Compound	Space group	Case	Theory	Remark	Result
In₉Ga₃Se₆Te₅S	P31m	-	PBE+D3(BJ)	-	volume 30.6 Å3/atom
(100)-oriented AuIn₄ surface	C2/m	6.0 Å thick film	rSCAN	-	E_vac − EF 4.09 eV
RuCoNiSi₆	Imm2	-	DFT-PBE	-	density of states within about 0.2 eV of the Fermi energy 0.380 states/eV per atom
Pb₂SnGeS₄	Pm	-	rev-vdW-DF2	-	calculated band gap 0.73 eV
(100)-oriented NiZnSn₈ surface	C222	12.9 Å thick film	r2SCAN+rVV10	doubtful: it includes the strain energy of another functional's geometry	γ_surf 0.72 J m-2
RhCo₂Ni₂	Immm	-	DFT-PBEsol	-	ρ 10.07 g/cm3; mean nearest-neighbour (NN) spacing 2.418 Å; cell length a 2.521 Å; b lattice parameter 3.523 Å; cell parameter along the c axis 12.55 Å; average distance d_avg from Co to the 12 nearest atoms 2.483 Å
Si₂N₂O	-	(110) film, thickness ≈ 14 Å, P substituted for the outermost N	HSE06@PBE	-	calculated band gap 2.92 eV
MnSSe	P2/m	sheet, 1-layer-thick film	DFT (LDA)	-	cleavage energy Ecl 0.40 J m-2